At the vdW-DF level, Pb substituting for Al in Ti3Co4Al [P4/mmm] (1 in 4) shows a density of states within about 0.4 eV of the Fermi level of 0.857 states/eV per atom, a spin polarisation near the Fermi level of 19.44 %, a net spin moment of the cell of 12.24 μB and a largest spin moment on one atom of 0.825 μB.
At the LDA level, substitutional Fe on the Ni site in NiMgSi [Pnma] (1 in every 8 substituted) shows a density of states within about 0.4 eV of the Fermi level of 0.376 states/eV per atom.
At the HSE level, ZnNi3Si2 [P6/mmm] shows a density of states within about 0.4 eV of the Fermi level of 0.318 states/eV per atom.
At the r²SCAN level, substitutional Cs on the Ba site in InPt4Ba [F-43m] (1 in every 4 substituted) shows a density of states within about 0.4 eV of the Fermi level of 0.395 states/eV per atom.
At the r²SCAN+D3(BJ) level, substitutional Cd on the Ta site (site 1 of 2) in 4Hc-tantalum(IV) selenide (1 in every 12 substituted) shows a density of states within about 0.4 eV of the Fermi level of 0.580 states/eV per atom.
At the HSE level, substitutional Ni on the Au site in Zn4AuRh3 [Pmmm] (1 in every 4 substituted) shows a density of states within about 0.4 eV of the Fermi level of 0.264 states/eV per atom.
According to SOGGA, substitutional In on the Ge site (site 1 of 4) in Ge3C2 [I-4m2] (8.33% In-doped) has a density of states within about 0.4 eV of the Fermi level of 0.090 states/eV per atom.
At the r²SCAN level, a neutral Al antisite on the Hf site in Al3Zr2Hf2 [Cmmm] (simulation box of 28 atoms) shows a density of states within about 0.4 eV of the Fermi level of 0.568 states/eV per atom.
According to r²SCAN, substitutional Pt on the Pd site (site 2 of 2) in AlPd2 [Pnma] (1 in every 16 substituted) has a density of states within about 0.4 eV of the Fermi level of 0.345 states/eV per atom.
According to vdW-DF3-opt1, 2H-niobium(IV) sulfide [P63/mmc] has a density of states within about 0.4 eV of the Fermi level of 0.719 states/eV per atom.
At the HSE level, MoNb2Si2 [P4/mbm] shows a density of states within about 0.4 eV of the Fermi level of 0.459 states/eV per atom.
At the r²SCAN+SOC level, a neutral Cu vacancy (5-fold site) in MgLa2Cu3Zn4 [P-4m2] (30-atom cell) (remark: doubtful: the cells may differ in a second way, such as a distortion that only some of them made, so their differences needn't come from the stated change) shows a density of states within about 0.4 eV of the Fermi level of 0.645 states/eV per atom.
At the r²SCAN+SOC level, Au3In3BiSb2 [P3m1] (remark: doubtful) shows a density of states within about 0.4 eV of the Fermi level of 0.412 states/eV per atom.
At the MS-B86bl level, substitutional Ru on the vanadium site in paramontroseite vanadium(IV) oxide (25% Ru-doped) shows a density of states within about 0.4 eV of the Fermi level of 0.450 states/eV per atom, a spin polarisation near the Fermi level of 49.06 %, a net spin moment of the cell of 3.002 μB and a largest spin moment on one atom of 1.126 μB.
According to GFN1-xTB (tight binding), a neutral vacancy on the Se sublattice (site 1 of 3) in W3TaS2Se6 [Pmm2] (simulation box of 24 atoms) has a density of states within about 0.4 eV of the Fermi level of 0.277 states/eV per atom.
At the GGA-PBEsol level, substitutional Nb on the Ta site (site 3 of 3) in Ta3HfC3 [R3m] (1 in every 12 substituted) shows a density of states within about 0.4 eV of the Fermi level of 0.420 states/eV per atom.